{"formula": "am-Ga2O3", "case": "O atom (neighbours Ga at 1.81 Å (which has 4 O), Ga at 1.86 Å (5 O), Ga at 2.08 Å (4 O); 2.18 Å from the defect) at an O vacancy (charge 0; the missing O was bonded to 3 Ga; nearest metals Ga at 1.4 Å, Ga at 1.7 Å, Ga at 2.3 Å, Ga at 3.0 Å and Ga at 3.6 Å)", "xc": "DFT-r2SCAN", "remark": "not checked against measurements; a learned potential made the glass; with the core hole its sign may differ", "O 1s XPS binding energy shift (initial-state approximation) referenced to the mean of all O sites in the defect-free film [eV]": -0.13, "initial-state O 1s core-level binding energy shift relative to the same atom in the defect-free structure [eV]": 0.43}
{"formula": "a-InZnO (In:Zn = 1:3)", "case": "O atom (bonded to 2 In and 2 Zn; 3.24 Å from the defect) at an O vacancy holding one H (charge -1; as H on metal; the missing O was bonded to 3 In and 1 Zn; nearest metals Zn at 1.8 Å, In at 1.9 Å, Zn at 2.0 Å, In at 2.8 Å and In at 3.7 Å)", "xc": "DFT-r2SCAN", "remark": "not checked against measurements; a learned potential made the glass; it may ionize in a larger cell; metals trap two of the electrons, and in HSE06 such forms are almost never as stable as charge +1; includes a lasting rearrangement of the glass; without the cell's charged background, about 0.2 eV higher per unit of positive charge; with the core hole its sign may differ", "O 1s XPS binding energy shift (initial-state approximation) referenced to the mean of all O sites in the defect-free film [eV]": -0.20, "initial-state O 1s core-level binding energy shift relative to the same atom in the defect-free structure [eV]": -0.05}
{"formula": "a-InZnO (In:Zn = 1:1)", "case": "O atom (bonded to 2 In and 2 Zn; 3.20 Å from the defect) at an O vacancy with one H 4.1 Å away (charge -1; as H on metal; the missing O was bonded to 2 In and 2 Zn; the metals nearest to the vacant site are Zn at 1.6 Å, In at 1.8 Å, In at 2.5 Å, In at 3.1 Å and Zn at 3.3 Å)", "xc": "DFT-r2SCAN", "remark": "not checked against measurements; a learned potential made the glass; metals trap two of the electrons, and in HSE06 such forms are almost never as stable as charge +1; without the cell's charged background, about 0.2 eV higher per unit of positive charge; with the core hole its sign may differ", "O 1s XPS binding energy shift (initial-state approximation) referenced to the mean of all O sites in the defect-free film [eV]": 0.20, "initial-state O 1s core-level binding energy shift relative to the same atom in the defect-free structure [eV]": -0.01}
{"formula": "a-GaZnO (Ga:Zn = 1:2)", "case": "O atom (bonded to 3 Zn; 3.08 Å from the defect) at an O vacancy (charge +2; the missing O was bonded to 1 Ga and 3 Zn; nearest metals Zn at 2.5 Å, Zn at 2.7 Å, Zn at 2.8 Å, Zn at 2.9 Å and Ga at 3.0 Å)", "xc": "DFT-r2SCAN", "remark": "not checked against measurements; a learned potential made the glass; includes a lasting rearrangement of the glass; without the cell's charged background, about 0.2 eV higher per unit of positive charge; with the core hole its sign may differ", "O 1s XPS binding energy shift (initial-state approximation) referenced to the mean of all O sites in the defect-free film [eV]": -0.96, "initial-state O 1s core-level binding energy shift relative to the same atom in the defect-free structure [eV]": -0.23}
{"formula": "non-crystalline In–Ga–Zn oxide with [In]:[Ga]:[Zn] = 1:3:2", "case": "O atom (bonded to 2 Ga and 2 Zn; 2.78 Å from the defect) at interstitial H (charge +1; as a hydroxyl; nearest metals Zn at 2.3 Å, Ga at 2.3 Å, Zn at 2.8 Å, Ga at 2.9 Å and Ga at 3.0 Å)", "xc": "DFT-r2SCAN", "remark": "not checked against measurements; a learned potential made the glass; includes a lasting rearrangement of the glass; without the cell's charged background, about 0.2 eV higher per unit of positive charge; with the core hole its sign may differ", "O 1s XPS binding energy shift (initial-state approximation) referenced to the mean of all O sites in the defect-free film [eV]": 0.46, "initial-state O 1s core-level binding energy shift relative to the same atom in the defect-free structure [eV]": 0.20}
{"formula": "amorphous In-Ga-Zn oxide (In:Ga:Zn = 2:3:1)", "case": "O atom (bonded to 1 In and 2 Ga; 3.49 Å from the defect) at an O vacancy (charge 0; the missing O was bonded to 1 In and 2 Ga; nearest metals In at 1.6 Å, Ga at 1.8 Å, Ga at 2.1 Å, In at 2.9 Å and In at 3.6 Å)", "xc": "DFT-r2SCAN", "remark": "not checked against measurements; a learned potential made the glass; with the core hole its sign may differ", "O 1s XPS binding energy shift (initial-state approximation) referenced to the mean of all O sites in the defect-free film [eV]": 0.00, "initial-state O 1s core-level binding energy shift relative to the same atom in the defect-free structure [eV]": -0.07}
{"formula": "melt-quenched amorphous InGaZnO4 (quench rate 3 K/ps)", "case": "O atom (bonded to 1 In and 2 Ga; 3.35 Å from the defect) at an O vacancy (charge +2; the missing O was bonded to 1 In, 1 Ga and 1 Zn; nearest metals In at 2.1 Å, Ga at 2.4 Å, Zn at 2.7 Å, Ga at 3.6 Å and Ga at 3.7 Å)", "xc": "DFT-r2SCAN", "remark": "not checked against measurements; a learned potential made the glass; includes a lasting rearrangement of the glass; without the cell's charged background, about 0.2 eV higher per unit of positive charge; with the core hole its sign may differ", "O 1s XPS binding energy shift (initial-state approximation) referenced to the mean of all O sites in the defect-free film [eV]": 1.08, "initial-state O 1s core-level binding energy shift relative to the same atom in the defect-free structure [eV]": 0.62}
{"formula": "amorphous In-Zn oxide (In:Zn = 1:5)", "case": "O atom (bonded to 2 In and 2 Zn; 2.86 Å from the defect) at an O vacancy holding one H (charge +1; as H on metal; the missing O was bonded to 2 In and 2 Zn; nearest metals Zn at 1.9 Å, In at 2.2 Å, In at 2.4 Å, Zn at 2.7 Å and Zn at 3.6 Å)", "xc": "DFT-r2SCAN", "remark": "not checked against measurements; a learned potential made the glass; without the cell's charged background, about 0.2 eV higher per unit of positive charge; with the core hole its sign may differ", "O 1s XPS binding energy shift (initial-state approximation) referenced to the mean of all O sites in the defect-free film [eV]": 0.66, "initial-state O 1s core-level binding energy shift relative to the same atom in the defect-free structure [eV]": 0.00}
{"formula": "non-crystalline In–Ga–Zn oxide with [In]:[Ga]:[Zn] = 1:2:1", "case": "O atom (bonded to 1 In and 2 Ga; 2.84 Å from the defect) at an O vacancy with one H 3.9 Å away (charge -1; as H on metal; the missing O was bonded to 1 In, 2 Ga and 1 Zn; the metals nearest to the vacant site are Ga at 1.8 Å, In at 2.0 Å, In at 2.2 Å, Zn at 2.5 Å and In at 3.2 Å)", "xc": "DFT-r2SCAN", "remark": "not checked against measurements; a learned potential made the glass; the structure isn't a minimum in HSE06; metals trap two of the electrons, and in HSE06 such forms are almost never as stable as charge +1; without the cell's charged background, about 0.2 eV higher per unit of positive charge; with the core hole its sign may differ", "O 1s XPS binding energy shift (initial-state approximation) referenced to the mean of all O sites in the defect-free film [eV]": -0.23, "initial-state O 1s core-level binding energy shift relative to the same atom in the defect-free structure [eV]": -0.17}
{"formula": "non-crystalline In–Ga–Zn oxide with [In]:[Ga]:[Zn] = 1:1:4", "case": "O atom (bonded to 4 Zn; 2.79 Å from the defect) at an O vacancy with one H 2.1 Å away (charge -1; as H on metal; the missing O was bonded to 1 Ga and 2 Zn; the metals nearest to the vacant site are Ga at 1.5 Å, Zn at 1.6 Å, Zn at 1.9 Å, Ga at 3.3 Å and Zn at 3.4 Å)", "xc": "DFT-r2SCAN", "remark": "not checked against measurements; a learned potential made the glass; it may ionize in a larger cell; metals trap two of the electrons, and in HSE06 such forms are almost never as stable as charge +1; without the cell's charged background, about 0.2 eV higher per unit of positive charge; with the core hole its sign may differ", "O 1s XPS binding energy shift (initial-state approximation) referenced to the mean of all O sites in the defect-free film [eV]": -0.51, "initial-state O 1s core-level binding energy shift relative to the same atom in the defect-free structure [eV]": -0.05}
{"formula": "a-InZnO (In:Zn = 1:2)", "case": "O atom (bonded to 2 In and 2 Zn; 3.47 Å from the defect) at an O vacancy (charge 0; the missing O was bonded to 5 Zn; nearest metals Zn at 1.7 Å, Zn at 1.8 Å, Zn at 2.0 Å, Zn at 2.1 Å and Zn at 2.5 Å)", "xc": "DFT-r2SCAN", "remark": "not checked against measurements; a learned potential made the glass; it may ionize in a larger cell; with the core hole its sign may differ", "O 1s XPS binding energy shift (initial-state approximation) referenced to the mean of all O sites in the defect-free film [eV]": -0.12, "initial-state O 1s core-level binding energy shift relative to the same atom in the defect-free structure [eV]": -0.24}
{"formula": "a-InGaO (In:Ga = 2:1)", "case": "O atom (bonded to 2 In and 2 Ga; 3.97 Å from the defect) at an O vacancy holding one H (charge -1; as H on metal; the missing O was bonded to 2 In and 1 Ga; nearest metals Ga at 1.9 Å, In at 2.1 Å, In at 2.3 Å, In at 3.2 Å and Ga at 3.3 Å)", "xc": "DFT-r2SCAN", "remark": "not checked against measurements; a learned potential made the glass; metals trap two of the electrons, and in HSE06 such forms are almost never as stable as charge +1; without the cell's charged background, about 0.2 eV higher per unit of positive charge; with the core hole its sign may differ", "O 1s XPS binding energy shift (initial-state approximation) referenced to the mean of all O sites in the defect-free film [eV]": 0.39, "initial-state O 1s core-level binding energy shift relative to the same atom in the defect-free structure [eV]": -0.28}
{"formula": "a-InGaO (In:Ga = 1:5)", "case": "O atom (bonded to 1 In and 2 Ga; 2.48 Å from the defect) at interstitial H (charge -1; as a hydroxyl; nearest metals Ga at 2.3 Å, Ga at 2.5 Å, Ga at 2.6 Å, Ga at 2.7 Å and Ga at 2.7 Å)", "xc": "DFT-r2SCAN", "remark": "not checked against measurements; a learned potential made the glass; metals trap two of the electrons, and in HSE06 such forms are almost never as stable as charge +1; includes a lasting rearrangement of the glass; without the cell's charged background, about 0.2 eV higher per unit of positive charge; with the core hole its sign may differ", "O 1s XPS binding energy shift (initial-state approximation) referenced to the mean of all O sites in the defect-free film [eV]": -0.30, "initial-state O 1s core-level binding energy shift relative to the same atom in the defect-free structure [eV]": -0.47}
{"formula": "amorphous Ga-Zn oxide (Ga:Zn = 1:1)", "case": "O atom (bonded to 3 Ga; 2.88 Å from the defect) at an O vacancy (charge 0; the missing O was bonded to 1 Ga and 2 Zn; nearest metals Ga at 1.4 Å, Zn at 1.5 Å, Zn at 1.8 Å, Ga at 3.3 Å and Ga at 3.4 Å)", "xc": "DFT-r2SCAN", "remark": "not checked against measurements; a learned potential made the glass; with the core hole its sign may differ", "O 1s XPS binding energy shift (initial-state approximation) referenced to the mean of all O sites in the defect-free film [eV]": 0.11, "initial-state O 1s core-level binding energy shift relative to the same atom in the defect-free structure [eV]": -0.20}
{"formula": "a-GaZnO (Ga:Zn = 5:1)", "case": "O atom (bonded to 3 Ga; 3.06 Å from the defect) at an O vacancy (charge 0; the missing O was bonded to 3 Ga; nearest metals Ga at 1.5 Å, Ga at 1.7 Å, Ga at 2.4 Å, Ga at 3.1 Å and Ga at 3.4 Å)", "xc": "DFT-r2SCAN", "remark": "not checked against measurements; a learned potential made the glass; with the core hole its sign may differ", "O 1s XPS binding energy shift (initial-state approximation) referenced to the mean of all O sites in the defect-free film [eV]": 0.67, "initial-state O 1s core-level binding energy shift relative to the same atom in the defect-free structure [eV]": 0.35}
{"formula": "non-crystalline In–Ga–Zn oxide with [In]:[Ga]:[Zn] = 2:1:3", "case": "O atom (bonded to 4 Zn; 3.06 Å from the defect) at an O vacancy holding one H (charge +1; as H on metal; the missing O was bonded to 1 Ga and 3 Zn; nearest metals Zn at 1.8 Å, Zn at 2.0 Å, Zn at 2.3 Å, Ga at 2.9 Å and Zn at 3.4 Å)", "xc": "DFT-r2SCAN", "remark": "not checked against measurements; a learned potential made the glass; without the cell's charged background, about 0.2 eV higher per unit of positive charge; with the core hole its sign may differ", "O 1s XPS binding energy shift (initial-state approximation) referenced to the mean of all O sites in the defect-free film [eV]": -0.18, "initial-state O 1s core-level binding energy shift relative to the same atom in the defect-free structure [eV]": 0.03}
{"formula": "amorphous In-Ga-Zn oxide (In:Ga:Zn = 10:1:1)", "case": "O atom (of a hydroxyl; neighbours Zn at 2.02 Å (which has 4 O), In at 2.31 Å (6 O), In at 2.33 Å (6 O); H at 0.968 Å; 0.97 Å from the defect) at an O vacancy holding two H (charge +2; as one H on metal and a hydroxyl; the missing O was bonded to 2 Ga and 1 Zn; nearest metals Ga at 1.8 Å, Zn at 1.9 Å, Ga at 2.8 Å, Ga at 3.2 Å and In at 3.5 Å)", "xc": "DFT-r2SCAN", "remark": "not checked against measurements; a learned potential made the glass; without the cell's charged background, about 0.2 eV higher per unit of positive charge; with the core hole its sign may differ", "O 1s XPS binding energy shift (initial-state approximation) referenced to the mean of all O sites in the defect-free film [eV]": 1.01, "initial-state O 1s core-level binding energy shift relative to the same atom in the defect-free structure [eV]": 1.77}
{"formula": "a-InZnO (In:Zn = 5:1)", "case": "O atom (bonded to 3 In; 3.74 Å from the defect) at interstitial H (charge +1; as a hydroxyl; nearest metals Zn at 2.4 Å, In at 2.7 Å, In at 2.8 Å, In at 3.0 Å and In at 3.5 Å)", "xc": "DFT-r2SCAN", "remark": "not checked against measurements; a learned potential made the glass; without the cell's charged background, about 0.2 eV higher per unit of positive charge; with the core hole its sign may differ", "O 1s XPS binding energy shift (initial-state approximation) referenced to the mean of all O sites in the defect-free film [eV]": 0.01, "initial-state O 1s core-level binding energy shift relative to the same atom in the defect-free structure [eV]": -0.03}
{"formula": "a-GaZnO (Ga:Zn = 1:5)", "case": "O atom (bonded to 4 Zn; 3.53 Å from the defect) at an O vacancy holding two H (charge +2; as one H on metal and a hydroxyl; the missing O was bonded to 1 Ga and 3 Zn; nearest metals Ga at 1.8 Å, Zn at 1.9 Å, Zn at 2.5 Å, Ga at 3.2 Å and Zn at 3.2 Å)", "xc": "DFT-r2SCAN", "remark": "not checked against measurements; a learned potential made the glass; without the cell's charged background, about 0.2 eV higher per unit of positive charge; with the core hole its sign may differ", "O 1s XPS binding energy shift (initial-state approximation) referenced to the mean of all O sites in the defect-free film [eV]": 0.27, "initial-state O 1s core-level binding energy shift relative to the same atom in the defect-free structure [eV]": -0.12}
{"formula": "amorphous In-Ga-Zn oxide (In:Ga:Zn = 1:1:2)", "case": "O atom (bonded to 1 In and 3 Zn; 3.11 Å from the defect) at interstitial H (charge -1; as H on metal; nearest metals Zn at 1.6 Å, Zn at 1.9 Å, Ga at 2.5 Å, Zn at 2.6 Å and Ga at 3.0 Å)", "xc": "DFT-r2SCAN", "remark": "not checked against measurements; a learned potential made the glass; usually not the lowest form at this charge; without the cell's charged background, about 0.2 eV higher per unit of positive charge; with the core hole its sign may differ", "O 1s XPS binding energy shift (initial-state approximation) referenced to the mean of all O sites in the defect-free film [eV]": -0.08, "initial-state O 1s core-level binding energy shift relative to the same atom in the defect-free structure [eV]": 0.09}
{"formula": "amorphous In-Ga-Zn oxide (In:Ga:Zn = 4:1:1)", "case": "O atom (neighbours In at 2.07 Å (which has 5 O), In at 2.14 Å (4 O), In at 2.20 Å (6 O); 2.36 Å from the defect) at an O vacancy (charge +2; the missing O was bonded to 4 In; nearest metals In at 2.2 Å, In at 2.5 Å, In at 2.5 Å, In at 2.6 Å and In at 3.1 Å)", "xc": "DFT-r2SCAN", "remark": "not checked against measurements; a learned potential made the glass; without the cell's charged background, about 0.2 eV higher per unit of positive charge; with the core hole its sign may differ", "O 1s XPS binding energy shift (initial-state approximation) referenced to the mean of all O sites in the defect-free film [eV]": 0.67, "initial-state O 1s core-level binding energy shift relative to the same atom in the defect-free structure [eV]": 0.61}
{"formula": "non-crystalline In–Ga–Zn oxide with [In]:[Ga]:[Zn] = 1:3:6", "case": "O atom (neighbours Ga at 1.84 Å (which has 4 O), Zn at 1.84 Å (3 O), Ga at 1.87 Å (4 O); 3.2 Å from the defect) at an O vacancy (charge +2; the missing O was bonded to 2 Ga and 1 Zn; nearest metals Ga at 1.8 Å, Zn at 1.9 Å, Ga at 2.7 Å, In at 3.1 Å and Zn at 3.1 Å)", "xc": "DFT-r2SCAN", "remark": "not checked against measurements; a learned potential made the glass; without the cell's charged background, about 0.2 eV higher per unit of positive charge; with the core hole its sign may differ", "O 1s XPS binding energy shift (initial-state approximation) referenced to the mean of all O sites in the defect-free film [eV]": 0.44, "initial-state O 1s core-level binding energy shift relative to the same atom in the defect-free structure [eV]": 0.55}
{"formula": "a-GaZnO (Ga:Zn = 2:1)", "case": "O atom (bonded to 2 Ga and 2 Zn; 3.84 Å from the defect) at interstitial H (charge -1; as H on metal; nearest metals Ga at 1.6 Å, Zn at 2.5 Å, Zn at 3.0 Å, Zn at 3.1 Å and Zn at 3.2 Å)", "xc": "DFT-r2SCAN", "remark": "not checked against measurements; a learned potential made the glass; usually not the lowest form at this charge; without the cell's charged background, about 0.2 eV higher per unit of positive charge; with the core hole its sign may differ", "O 1s XPS binding energy shift (initial-state approximation) referenced to the mean of all O sites in the defect-free film [eV]": 0.21, "initial-state O 1s core-level binding energy shift relative to the same atom in the defect-free structure [eV]": 0.02}
{"formula": "amorphous In-Ga oxide (In:Ga = 1:1)", "case": "O atom (bonded to 2 In and 2 Ga; 2.65 Å from the defect) at interstitial H (charge +1; as a hydroxyl; nearest metals In at 2.5 Å, Ga at 2.5 Å, Ga at 2.7 Å, Ga at 3.1 Å and Ga at 3.1 Å)", "xc": "DFT-r2SCAN", "remark": "not checked against measurements; a learned potential made the glass; includes a lasting rearrangement of the glass; without the cell's charged background, about 0.2 eV higher per unit of positive charge; with the core hole its sign may differ", "O 1s XPS binding energy shift (initial-state approximation) referenced to the mean of all O sites in the defect-free film [eV]": 0.26, "initial-state O 1s core-level binding energy shift relative to the same atom in the defect-free structure [eV]": 0.11}